Crystal, Space group, Theory, Result
C8H10N2O4, P-1, r2SCAN+rVV10, mean atoms-in-molecules (AIM) charge on C 0.60 e; mean atoms-in-molecules (AIM) charge on H 0.28 e; mean atoms-in-molecules (AIM) charge on O -1.24 e; mean atoms-in-molecules (AIM) charge on N -1.34 e
hexagonal BaPd, P63/mmc, r²SCAN, mean atoms-in-molecules (AIM) charge on Ba 1.12 e; mean atoms-in-molecules (AIM) charge on Pd -1.12 e
orthorhombic CaYAuTe3, Pnma, r2SCAN+rVV10, mean atoms-in-molecules (AIM) charge on Ca 1.48 e; mean atoms-in-molecules (AIM) charge on Y 1.85 e; mean atoms-in-molecules (AIM) charge on Au -0.40 e; mean atoms-in-molecules (AIM) charge on Te -0.98 e
cubic ZrRhIrAl, F-43m, r²SCAN, mean atoms-in-molecules (AIM) charge on Zr 1.77 e; mean atoms-in-molecules (AIM) charge on Rh -1.27 e; mean atoms-in-molecules (AIM) charge on Ir -2.25 e; mean atoms-in-molecules (AIM) charge on Al 1.76 e
tetragonal La2Cu4AuSn3, P-4m2, r²SCAN, mean atoms-in-molecules (AIM) charge on La 1.55 e; mean atoms-in-molecules (AIM) charge on Cu -0.33 e; mean atoms-in-molecules (AIM) charge on Au -0.82 e; mean atoms-in-molecules (AIM) charge on Sn -0.33 e
orthorhombic Ca3Au2Bi2, Cmmm, r2SCAN+rVV10, mean atoms-in-molecules (AIM) charge on Ca 1.40 e; mean atoms-in-molecules (AIM) charge on Au -0.98 e; mean atoms-in-molecules (AIM) charge on Bi -1.12 e
hexagonal NbPtSi, P-62m, r²SCAN, mean atoms-in-molecules (AIM) charge on Nb 1.26 e; mean atoms-in-molecules (AIM) charge on Pt -1.57 e; mean atoms-in-molecules (AIM) charge on Si 0.31 e
Sr2Ag3Sn, Cm, r²SCAN, mean atoms-in-molecules (AIM) charge on Sr 1.38 e; mean atoms-in-molecules (AIM) charge on Ag -0.66 e; mean atoms-in-molecules (AIM) charge on Sn -0.76 e
tetragonal V4RuIr5, P4/mmm, r²SCAN, mean atoms-in-molecules (AIM) charge on V 1.16 e; mean atoms-in-molecules (AIM) charge on Ru 0.27 e; mean atoms-in-molecules (AIM) charge on Ir -0.98 e
CaMgPd2Ge2, P-3m1, r²SCAN, mean atoms-in-molecules (AIM) charge on Ca 1.44 e; mean atoms-in-molecules (AIM) charge on Mg 1.62 e; mean atoms-in-molecules (AIM) charge on Pd -1.06 e; mean atoms-in-molecules (AIM) charge on Ge -0.47 e
rhombohedral ScFe3Co8Ga4, R-3m, r²SCAN, mean atoms-in-molecules (AIM) charge on Sc 1.43 e; mean atoms-in-molecules (AIM) charge on Fe 0.35 e; mean atoms-in-molecules (AIM) charge on Co -0.38 e; mean atoms-in-molecules (AIM) charge on Ga 0.14 e
monoclinic Na2UHfN4, P2/m, r²SCAN, mean atoms-in-molecules (AIM) charge on Na 0.85 e; mean atoms-in-molecules (AIM) charge on U 2.48 e; mean atoms-in-molecules (AIM) charge on Hf 2.40 e; mean atoms-in-molecules (AIM) charge on N -1.64 e